Crystal, Space group, System, Method, Remark, Maximum zone-center phonon frequency (no LO-TO splitting) [1/cm]
Pd₂Ta, Immm, -2.25% (100) biaxial strain, DFT-LDA, without LO-TO splitting, 238
monoclinic WO₃, P2₁/c, -2% strain applied along the [100] axis, DFT (PBEsol), without LO-TO splitting, 1062
Al₂Ga₄BAs₇, R3m, -, r2SCAN meta-GGA, without LO-TO splitting, 633
Al₂In₆N₅As₃, Cm, -, PET-OMat-S (machine-learned potential), without LO-TO splitting, 634
Pb₄SSe₂Te, R3m, -, PET-MAD-S 1.6 (machine-learned potential), without LO-TO splitting, 204
NiSrBr₆, R-3m, -, r2SCAN meta-GGA, without LO-TO splitting, 264
BiSbTe₂Br₂, Pm, -, optB88-vdW, without LO-TO splitting, 169
NiAs-type ScTe, -, +1% (11-20) biaxial strain, HSE06 hybrid DFT, without LO-TO splitting, 211
B19 PtTi, Pmma, +2% (001) biaxial strain, DFT (PBEsol), without LO-TO splitting, 237
WC-type ZrS, -, +1% (10-10) biaxial strain, HISS, without LO-TO splitting, 336
K2NiF4-type Ba2RuO4, I4/mmm, -, DFT (PBEsol), without LO-TO splitting, 572
CdAg₂SiSSe₃, Cm, -, DFT-LDA, without LO-TO splitting, 472